Calculated properties

## Rh2Pd13 (P-1), (100) surface, 9.0 Å film
HSE06 results
near-Fermi-level density of states (DOS, window half-width ≈ 0.2 eV): 0.508 states/eV per atom
spin polarization near the Fermi level: -65.64 %
maximum local spin moment: 1.712 μB

## Ti7Sn4 (R-3m), (10-11) surface, 9.5 Å film
r2SCAN+D3(BJ)-ATM results
near-Fermi-level density of states (DOS, window half-width ≈ 0.2 eV): 0.993 states/eV per atom

## NbMo₆ (R3̄)
r2SCAN results
near-Fermi-level density of states (DOS, window half-width ≈ 0.2 eV): 0.498 states/eV per atom

## (010)-oriented SrMgAgAl₂ surface (Imm2), film thickness 9.0 Å
HSE12s results
remark: doubtful
near-Fermi-level density of states (DOS, window half-width ≈ 0.2 eV): 0.532 states/eV per atom

## AuAg2SiSe4 (I-42m), (100) surface, 8.7 Å film
HSE06 results
near-Fermi-level density of states (DOS, window half-width ≈ 0.2 eV): 0.255 states/eV per atom

## Nb₄N₅ (I4/m)
TM results
near-Fermi-level density of states (DOS, window half-width ≈ 0.2 eV): 0.215 states/eV per atom

## ZrRhZnIn (F-43m), (110) surface, 9.1 Å film
r2SCAN+SOC results
near-Fermi-level density of states (DOS, window half-width ≈ 0.2 eV): 0.667 states/eV per atom

## TaSi (P2₁3)
LDA (VWN) results
near-Fermi-level density of states (DOS, window half-width ≈ 0.2 eV): 0.342 states/eV per atom

## (101̄0)-oriented La₃Ir₂PtSn₃ surface (P6̄2m), film thickness 13.0 Å
HSE06 results
near-Fermi-level density of states (DOS, window half-width ≈ 0.2 eV): 0.407 states/eV per atom

## NbRu₃, (0001)-oriented slab, thickness of about 9 Å, with substitution of the outermost Ru by Pt
r2SCAN results
remark: doubtful
near-Fermi-level density of states (DOS, window half-width ≈ 0.2 eV): 0.671 states/eV per atom

## (110)-oriented Fe₇Ga₃ surface (C2/m), film thickness 10.5 Å
PBEsol results
near-Fermi-level density of states (DOS, window half-width ≈ 0.2 eV): 0.754 states/eV per atom
maximum local spin moment: 2.709 μB

## (110)-oriented MnP-type IrSi surface, film thickness 5.6 Å
r2SCAN+D3(BJ) results
near-Fermi-level density of states (DOS, window half-width ≈ 0.2 eV): 0.555 states/eV per atom

## (101)-oriented ordered Ba₂.₅Ca₀.₅Mg₂ surface (P4/mmm), film thickness 4.2 Å
r2SCAN results
near-Fermi-level density of states (DOS, window half-width ≈ 0.2 eV): 1.875 states/eV per atom

## CaPdAuGa₂ (P4/nmm)
r2SCAN+rVV10 results
near-Fermi-level density of states (DOS, window half-width ≈ 0.2 eV): 0.425 states/eV per atom

## MoPt₂, (001)-oriented slab, thickness of about 12 Å, with substitution of the outermost Pt by Pd
PBEsol results
near-Fermi-level density of states (DOS, window half-width ≈ 0.2 eV): 0.945 states/eV per atom

## Y₂NBi (P4/nmm)
HSEsol results
near-Fermi-level density of states (DOS, window half-width ≈ 0.2 eV): 0.043 states/eV per atom

## Au5Ag4 (I4/mmm), (100) surface, 4.3 Å film
PBEsol results
remark: doubtful
near-Fermi-level density of states (DOS, window half-width ≈ 0.2 eV): 0.226 states/eV per atom

## (101̄1)-oriented Ag₃CuIn₃ surface (P6₃/mmc), film thickness 7.6 Å
rev-vdW-DF2 results
near-Fermi-level density of states (DOS, window half-width ≈ 0.2 eV): 0.432 states/eV per atom

## (101̄0)-oriented Ca₄Pt₃Ag surface (R3̄m), film thickness 5.7 Å
PBEsol results
near-Fermi-level density of states (DOS, window half-width ≈ 0.2 eV): 0.340 states/eV per atom

## (110)-oriented NbW₂Mo surface (F4̄3m), film thickness 6.7 Å
PBEsol results
near-Fermi-level density of states (DOS, window half-width ≈ 0.2 eV): 1.031 states/eV per atom

## Y₆N₅F, (010)-oriented slab, approx. thickness: 10 Å, orientation: {110} (parent cubic basis)
PBEsol results
near-Fermi-level density of states (DOS, window half-width ≈ 0.2 eV): 0.267 states/eV per atom

## (110)-oriented La₂AgCu surface (P4/mmm), film thickness 5.2 Å
WC results
near-Fermi-level density of states (DOS, window half-width ≈ 0.2 eV): 1.581 states/eV per atom

## (101̄1)-oriented Pt₂AuSn₄ surface (R3̄m), film thickness 11.3 Å
PBEsol results
near-Fermi-level density of states (DOS, window half-width ≈ 0.2 eV): 0.318 states/eV per atom

## Pt2GeSn (Pmmn), (001) surface, 13.7 Å film
BLYP results
near-Fermi-level density of states (DOS, window half-width ≈ 0.2 eV): 0.387 states/eV per atom

## (110)-oriented Pt₃Pd₂ surface (I4/mmm), film thickness 7.8 Å
PBEsol results
near-Fermi-level density of states (DOS, window half-width ≈ 0.2 eV): 1.747 states/eV per atom

## SrScP (P4/nmm), (100) surface, 4.2 Å film
PBEsol results
near-Fermi-level density of states (DOS, window half-width ≈ 0.2 eV): 1.084 states/eV per atom

## (101)-oriented ZrCr₂Al₄ surface (I4/mmm), film thickness 11.8 Å
r2SCAN results
near-Fermi-level density of states (DOS, window half-width ≈ 0.2 eV): 0.587 states/eV per atom

## Ba4PoI4 (C2/m)
N12 results
near-Fermi-level density of states (DOS, window half-width ≈ 0.2 eV): 0.487 states/eV per atom

## (101̄0)-oriented CaNi₂Ga surface (P6₃/mmc), film thickness 7.1 Å
HSE06 results
near-Fermi-level density of states (DOS, window half-width ≈ 0.2 eV): 0.359 states/eV per atom

## UNI (P4/nmm), 2D sheet, layer count 2
r2SCAN+D3(BJ) results
remark: doubtful
near-Fermi-level density of states (DOS, window half-width ≈ 0.2 eV): 0.563 states/eV per atom
spin polarization near the Fermi level: 100 %

## monoclinic VTe₂ (C2/m)
LDA results
near-Fermi-level density of states (DOS, window half-width ≈ 0.2 eV): 0.697 states/eV per atom
spin polarization near the Fermi level: -1.79 %
maximum local spin moment: 0.581 μB

## (001)-oriented AgCu surface (P4/nmm), film thickness 14.0 Å
PBEsol results
near-Fermi-level density of states (DOS, window half-width ≈ 0.2 eV): 0.292 states/eV per atom